crystal; symmetry; functional; result; measured
rhombohedral Y2ThIr9; R-3m; DFT-r2SCAN; "density 16.68 g/cm³; energy above competing phases -14 meV/atom; cohesive energy 7.22 eV/atom; states at Fermi level 0.93 per eV per atom"; -
orthorhombic BiIn2O2F5; Pnma; r2SCAN+rVV10; "density 6.90 g/cm³; energy above competing phases 91 meV/atom; cohesive energy 4.19 eV/atom"; -
monoclinic Si7B5C7; Cm; DFT-r2SCAN; "density 2.91 g/cm³; energy above competing phases 77 meV/atom; cohesive energy 6.31 eV/atom"; -
cubic TiIr4Zn3; Im-3m; DFT-r2SCAN; "density 15.26 g/cm³; energy above competing phases 69 meV/atom; cohesive energy 5.18 eV/atom; states at Fermi level 0.28 per eV per atom"; -
SrIr3O6; C2/m; DFT-r2SCAN; "density 8.89 g/cm³; energy above competing phases 131 meV/atom; cohesive energy 5.24 eV/atom; states at Fermi level 0.30 per eV per atom"; -
triclinic CoTa2F12·2H2O; P-1; r2SCAN+U+rVV10; "density 4.42 g/cm³; energy above competing phases 11 meV/atom"; -
orthorhombic Rb2PdTe2; Immm; r2SCAN+rVV10; "density 5.10 g/cm³; energy above competing phases -31 meV/atom; cohesive energy 3.14 eV/atom"; -
NbGe2; Fddd; DFT-r2SCAN; "density 8.08 g/cm³; cohesive energy 5.02 eV/atom; states at Fermi level 0.334 per eV per atom"; NbGe2 (CrSi2 type, P6222): density 8.295 g/cm³ (X-ray density)
cubic Ba3Y2Si3O12; Ia-3d; DFT-r2SCAN; "density 4.99 g/cm³; energy above competing phases 75 meV/atom; cohesive energy 6.46 eV/atom"; -
trigonal Hf4Hg3TlN2; P-3m1; DFT-r2SCAN; "density 14.42 g/cm³; cohesive energy 4.66 eV/atom; states at Fermi level 0.30 per eV per atom"; -
Hg10Zn6MoO15(BO3); P1; DFT-r2SCAN; "density 7.86 g/cm³; energy above competing phases 156 meV/atom; cohesive energy 3.11 eV/atom"; -
tetragonal Sc2SnO2; I4/mmm; r2SCAN+rVV10; "density 4.73 g/cm³; energy above competing phases 87 meV/atom; cohesive energy 6.24 eV/atom; states at Fermi level 0.17 per eV per atom"; -
YSiO; Cmcm; DFT-PBEsol; "density 4.33 g/cm³; energy above competing phases 185 meV/atom; states at Fermi level 0.28 per eV per atom"; -
trigonal AgSbTeO6; P-31c; DFT-r2SCAN; "density 6.06 g/cm³; energy above competing phases -23 meV/atom; cohesive energy 3.82 eV/atom"; -
tetragonal RbPtGa4Ge2; P4/mmm; r2SCAN+rVV10; "density 6.72 g/cm³; energy above competing phases 42 meV/atom; cohesive energy 3.70 eV/atom; states at Fermi level 0.30 per eV per atom"; -
KSrRh4As4; Cmmm; DFT-r2SCAN; "density 6.80 g/cm³; energy above competing phases 13 meV/atom; cohesive energy 4.37 eV/atom; states at Fermi level 0.48 per eV per atom"; -
rhombohedral MnCo3Al4; R-3m; DFT-r2SCAN; "density 5.83 g/cm³; energy above competing phases 52 meV/atom; cohesive energy 4.40 eV/atom; states at Fermi level 0.32 per eV per atom"; -
hexagonal Os3Ir; P6_3/mmc; DFT-r2SCAN; "density 22.56 g/cm³; energy above competing phases -3 meV/atom; cohesive energy 7.81 eV/atom; states at Fermi level 0.60 per eV per atom"; -